DFT results

F/a-Al2O3 at 7.2 F atoms nm⁻², F atom (bonded to Xe) of intact adsorbed XeF2, adsorption density 0.90 nm⁻² / r2SCAN ΔSCF on r2SCAN+rVV10 geometries (remark: not checked against measurements; one small patch, and a learned potential made the glass; the surface is metastable, as it has a lower form; at best metastable, as a reacted form is lower) / F 1s CLS in the initial-state approximation, relative to F bonded to Xe in isolated XeF2 molecules 2.36 eV
bare amorphous InGaZnO4, F atom (bonded to Mo; one of 4 alike) of intact adsorbed MoF6, coverage 0.86 per nm² / r2SCAN ΔSCF on r2SCAN+rVV10 geometries (remark: not checked against measurements; one small patch, and a learned potential made the glass; partly dissociated, with a bond stretched by over 18%; a bond of the surface opens) / F 1s CLS in the initial-state approximation, relative to F bonded to Mo in isolated MoF6 molecules -0.61 eV
hydrogen-terminated silicon (111) with one hydrogen atom on each outermost silicon atom, F atom (in ClF, which has no bond to the surface; bonded to Cl) of reacted ClF3 (split into ClF (with no bond to the surface) and 2 × F (on Si)), adsorption density 0.87 nm⁻² / r2SCAN ΔSCF on r2SCAN+rVV10 geometries (remark: not checked against measurements; other products may be lower) / initial-state part of the F 1s shift (relative to F bonded to Cl in gaseous ClF3, the mean over its unlike such atoms) -0.35 eV